formula	symmetry	functional	remark	highest-frequency Γ mode without LO–TO splitting [cm^-1]
C7H9N	C2/c	rVV10	without LO-TO splitting	3065
In3Te2S2	C2/m	MACE-MPA-0 (machine-learned potential)	without LO-TO splitting	234